Computed values

compound	symmetry	case	method	remark	result	experiment
HfWSi	Pnma	Ga substitutional on W, 1/8 substitution	vdW-DF-cx	doubtful: it includes the strain energy of another functional's geometry	substitutional energy 1.08 eV	-
Zr2TiGe2	P4/mbm	neutral Ti vacancy defect, 30 atoms per supercell, pure elements as reference	r2SCAN+D3(BJ)	-	energy of formation 2.70 eV	-
Sr6Ga9Al13Zn2	P1	close dopant pair	HSE06	-	electronic density of states near the Fermi level (within about 0.4 eV) 0.203 states/eV per atom	-
RbAgC2	P4/mmm	N substituting for C, 1 in 16	r2SCAN	-	a-axis lattice constant 4.480 angstrom; c lattice constant 5.276 angstrom; ⟨dNN⟩ at the dopant site 1.181 angstrom; volumetric strain based on volume per atom -1.088 %	-
Ba2TbNbO6	I4/m	(100) surface, 5.9 Å film	r2SCAN	-	surface energy per unit area 1.02 J/m^2	-
hexagonal InGaO3	P63/mmc	Fe substitutional on In, 1/6 substitution	HSE06	-	calculated largest energy gap near the Fermi level 3.283 eV; calculated energy of the lowest unoccupied state relative to the highest occupied state 3.283 eV; net spin magnetic moment per cell 5 μ_B; largest on-site spin moment 4.264 μ_B	undoped InGaO3 (β-Ga2O3 type, C2/m): band gap = 3.3 eV (approximate)
CsClF6	R-3m	(11-20) surface plane, 14.3 Å thin film	r2SCAN	-	E_vac − E_CBM 4.82 eV	-
HgSbAs	R3m	(11-20) surface plane, 9.7 Å thin film	PBEsol	-	calculated direct gap Eg,dir 0.290 eV	-